{"formula": "Au4Ag(110) slab", "sg": "C2/m", "case": "3.4 Å film", "xc": "r²SCAN+SOC", "remark": "doubtful", "work function Φ [eV]": 5.04}